Simulation summary

amorphous In-Zn-O with In:Zn = 1:3, O atom (neighbours Zn at 1.93 Å (which has 4 O), Zn at 1.94 Å (4 O), Zn at 1.94 Å (4 O), In at 2.26 Å (6 O)), defect-free, quenched sample 5 / LAK ΔSCF on r2SCAN geometries (remark: not checked against measurements; a learned potential made the glass) / core-level O 1s binding-energy shift (relative to its element's mean in the defect-free film): -0.21 eV
the aqueous equilibrium [Ce(C3H3O4)(OH)(H2O)6]²⁺ ⇌ [Ce(C3H2O4)(OH)(H2O)4]⁺ + 2 H2O + H⁺, ligand, in any protonation state: malonate / r2SCAN-D4/SMD//B3LYP-D4 with no outer waters and a literature proton hydration energy (remark: the same calculation in ωB97M-V/SMD missed its lab check; the method's mean absolute error on like measurements is 4.0 log units) / pKa at 25 °C: -1.9
a-Al2O3/1L-MoS2 heterostructure, Al atom (bonded to 4 O at 1.81 to 1.85 Å and 1 F at 2.04 Å; bonded to the added F; 3.0 Å into the amorphous Al2O3 from the interface) at an O dangling bond (backed by two Al) with F in place of the O (charge 0; 2.0 Å into the amorphous Al2O3 from the interface) in a stack / r2SCAN ΔSCF on HSE06+D3(BJ) geometries (remark: atoms' shifts narrowly missed their lab check; one small model of the interface; the frozen core made Al's shifts 12% off in test molecules) / core-level Al 2p binding-energy shift (relative to the mean line inside the amorphous Al2O3 without the defect): 0.29 eV
complex of Sn_W and a nearby H adatom in unsupported monolayer 2H-WS2 / HSE06 (remark: the same atoms are lower as another defect; a lower bound, as the guest's own compounds aren't counted; not checked against measurements) / formation energy when neutral (W-rich, with Sn from α-Sn and H from H2 gas): 5.89 eV / formation energy when neutral (S-rich, with Sn from α-Sn and H from H2 gas): 3.15 eV
wurtzite GaN, Mo_Ga defect, charge +2, spin 1/2, about Cs symmetry, nucleus: Ga with 4 N at 1.91 to 2.02 Å, 3.25 Å from the atom with the most spin, mean of 2 alike / PBEsol on HSE06 geometries (remark: the isotropic part lacks core polarization) / isotropic ⁶⁹Ga hyperfine coupling a: 78.4 MHz / axial ⁶⁹Ga hyperfine coupling b (A∥ = a + 2b): 5.19 MHz
α-Al2O3 (0001) (hydroxylated, bridging OH: 15.3 nm⁻²), Al atom (in C4H10AlO; bonded to O and C, and to 2 O of the surface) of the adsorbed product of the step O-AlEt2* + H2O2 → O-AlEt(OEt)* + H2O (earlier: AlEt3 monomer binds at O-H and loses Et as C2H6), coverage 0.73 per nm² / PBEsol ΔSCF on r2SCAN+rVV10 geometries (remark: not checked against measurements; the product may have lower forms) / core-level Al 2p3/2 binding-energy shift (relative to Al bonded to 3 C in gaseous AlEt3): -1.61 eV
SnSSe/PtSe2 van der Waals bilayer sliding from AbC AcB to AbC BaC stacking, upper SnSSe layer with Se facing PtSe2, S facing vacuum and Sn in between, sites lettered from the bottom, anions in capitals, strained to a common lattice / LDA (remark: not checked against measurements) / lattice constant: 3.687 Å
h-BN, B_N-Mg_B, at the measured lattice, charge +2, spin 1/2, about Cs symmetry, nucleus: N with 4 B at 1.53 to 1.62 Å, 1.62 Å from the atom with the most spin / DD-PBE0 on HSE06 geometries / isotropic ¹⁴N hyperfine coupling a: 9.91 MHz / axial ¹⁴N hyperfine coupling b (A∥ = a + 2b): 1.67 MHz / quadrupole coupling eQVzz/h of ¹⁴N: 0.95 MHz / net spin on the atom (in its Voronoi cell): 0.028 electrons
Si-O bond scission in SiF3-OHf(OH)3 (Hf silicate cluster model) by aqueous F⁻, 3 further explicit waters, etchant at 1 mol/L, associative path / LC-ωPBE-D3(BJ)/SMD//B3LYP-D4 (remark: this method missed its lab check; the change with temperature is unreliable; the metal has fewer neighbors than in many solids, so may react far more easily than its film; the metal may hold too few waters; forms with a further bridge, which can be much lower, were left out) / log10 of the Eyring rate per bond in s⁻¹ (80 °C, 1 mol/L of etchant): 6.8
Al(111) (clean surface), ordered monolayer of the sulfonic acid C6H6O3S (R-SO3H → RSO3* + ½ H2, R = phenyl), 4.15 molecules per nm², 2 per cell / rev-vdW-DF2 (remark: not checked against measurements; a thicker slab binds a little more weakly) / reaction energy per molecule (from the uncoated surface and the gas, negative if favourable): -2.24 eV / reaction energy per area (from the uncoated surface and the gas, negative if favourable): -9.3 eV/nm²
reaction Pt(Cp)* + H* → Pt* + CpH* on Pt(111) / RPBE//rev-vdW-DF2 (remark: the saddle is only one stage's, and another may be higher; DFT didn't follow the whole path) / activation barrier from the separately adsorbed reactants: 1.20 eV
WSi2 [I4/mmm], Cd diffusion via vacancies, on Si's site, paired with a vacancy of Si / optB86b-vdW on r2SCAN geometries (remark: not checked against measurements; activation energies built on it missed their lab check) / migration barrier (within the (001) plane): 0.75 eV / upper bound on the migration barrier (in all three dimensions): 1.41 eV / top of the highest hop in which the guest moves (above the lowest guest-vacancy pair): 0.47 eV
the aqueous cleavage of the Si-O bond of Si(OH)F2-OSiH3 (a cluster model of SiO2) by H3PO4 with H3O⁺, 3 further explicit waters, etchant at 1 mol/L, its parts already together, associative path / ωB97M-V/C-PCM//B3LYP-D4 (remark: this method missed its lab check) / Gibbs energy of the reactant complex relative to the separated reactants (25 °C): 47.1 kJ/mol / Gibbs energy of the first transition state relative to the separated reactants (Si-O forms, 25 °C): 52.9 kJ/mol / Gibbs energy of the first intermediate relative to the separated reactants (adduct, 25 °C): 43.3 kJ/mol / Gibbs energy of the second transition state relative to the separated reactants (H transfer, 25 °C): 81.8 kJ/mol / Gibbs energy of the second intermediate relative to the separated reactants (adduct, 25 °C): 68.9 kJ/mol / Gibbs energy of the third transition state relative to the separated reactants (Si-O breaks, 25 °C): 71.7 kJ/mol
first transition state in the aqueous cleavage of the Si-N bond of Si(CH2SiH3)(OH)2-NHSiH3 (a cluster model of SiCN) by two HF, 3 further explicit waters, etchant at 1 mol/L, its parts already together, associative path; at this point: Si-F forms / ωB97M-V/SMD//B3LYP-D4 / Si-N Wiberg bond order (bond to the leaving group): 0.54 / intrinsic atomic orbital charge on the central Si: 1.78 e / intrinsic atomic orbital charge on the leaving N: -0.95 e / Si-F Wiberg bond order (forming bond): 0.12
monoclinic ZrO2 [P2_1/c], Ca_Zr-Va_O, charge +1, spin 1/2, on the O site with 3 Zr at a mean 2.09 Å, about C1 symmetry, nucleus: O with 2 Zr at 2.15 to 2.25 Å and 1 Ca at 2.27 Å, with the most spin / DD-PBE0 on HSE06 geometries (remark: this charge is never the stable one) / isotropic ¹⁷O hyperfine coupling a: -41.3 MHz / axial ¹⁷O hyperfine coupling b (A∥ = a + 2b): -120 MHz / quadrupole coupling eQVzz/h of ¹⁷O: -14.3 MHz / net spin on the atom (in its Voronoi cell): 0.812 electrons
first transition state in the aqueous cleavage of the Si-O bond of SiF3-OAl(OH)2(H2O) (a cluster model of a silicate of Al) by HF2⁻, 3 further explicit waters, etchant at 1 mol/L, associative path; at this point: Si-F forms / B3LYP-D4/C-PCM / Si-O distance (bond to the leaving group): 1.566 Å / magnitude of the imaginary frequency: 83 cm-1 / Si-F distance (forming bond): 2.432 Å / angle between the forming bond and the bond to the leaving group: 83 degrees
amorphous Ga-Zn-O with Ga:Zn = 1:1, O atom (bonded to 2 Ga and 1 Zn at 1.83 to 2.01 Å), defect-free, quenched sample 7 / r2SCAN (remark: such values missed their lab check; a learned potential made the glass) / quadrupole coupling C_Q of ¹⁷O: 4.95 MHz / field-gradient asymmetry η: 0.58
conversion of [TiO(C6H4O2)(OH)2]²⁻ and C6H6O2 to [Ti(C6H4O2)2(OH)2]²⁻ and H2O in the aqueous phase, ligand, in any protonation state: catecholate / r2SCAN-D4/SMD//B3LYP-D4 with 12 explicit outer waters (remark: not checked against measurements, and ωB97M-V/SMD's mean absolute error on binding constants is 2.5 log units) / log10 of the equilibrium constant at 25 °C: 11.5
HfC [Fm-3m], In dissolved, rich limits set by the pure elements or spontaneous vacancies, ignoring other compounds / PBEsol on r2SCAN geometries (remark: the same calculation in r2SCAN missed its lab check) / equilibrium activation energy of diffusion by C vacancies, from its most stable site (Hf-rich): 3.46 eV / equilibrium activation energy of diffusion by C vacancies, from its most stable site (C-rich): 6.68 eV
the aqueous cleavage of the Si-N bond of Si(OH)3-NH2 (a cluster model of silicon nitride) by HF2⁻, 1 further explicit water, etchant at 1 mol/L, an alternative to the lowest path found, associative path / r2SCAN-D4/SMD//B3LYP-D4 (remark: this method missed its lab check; with so few waters the barrier may be far off; ωB97M-V's Si-N barriers are far below those from measured etch rates) / Gibbs energy barrier at 25 °C (largest rise from the reactants or any minimum reached first): 38.0 kJ/mol
As-site-doped AlAs (F-43m) with 6.8×10²⁰ Si atoms per cm³ (3.12% of that sublattice), periodic array of neutral dopants, at the undoped r2SCAN lattice, no spin-orbit coupling / LAK on r2SCAN geometries (remark: not checked against measurements) / Fermi level below the valence band edge (undoped host with as many holes in jellium): 0.146 eV
monoclinic HfO2, Sr_Hf-Li_i, net spin 1 μB at charge +2 and 0 μB at charge +1 / DD-r2SCAN (remark: the host also self-traps holes; such values missed their lab check) / vertical photoionization energy (hole release from charge +2): 2.23 eV
diamond cubic Si, Au_Si-Li_i, net spin 1 μB at charge -1 and 0 μB at charge -2 / DD-r2SCAN / mass-weighted displacement ΔQ between the charge states (-1/-2): 1.64 amu^½ Å / largest displacement of an atom between the charge states (-1/-2): 0.08 Å
a-HfO2 on a-In3GaZn2O8, Zn atom (bonded to 3 O at 1.86 to 1.92 Å; 1.3 Å from the defect's centre; 1.5 Å into the amorphous In3GaZn2O8 from the interface) at an O vacancy with added 2 H (charge +4; 0.3 Å into the amorphous In3GaZn2O8 from the interface) in a stack / PBEsol ΔSCF on HSE06 geometries (remark: atoms' shifts narrowly missed their lab check; one small model of the interface; includes a wider rearrangement of the stack; the passivant doesn't stay bonded at the defect) / core-level Zn 2p binding-energy shift (relative to the mean line inside the amorphous In3GaZn2O8 without the defect): 1.42 eV / initial-state part of the Zn 2p shift (relative to the mean line inside the amorphous In3GaZn2O8 without the defect): 1.71 eV / final-state (screening) part of the Zn 2p shift (relative to the mean line inside the amorphous In3GaZn2O8 without the defect): -0.29 eV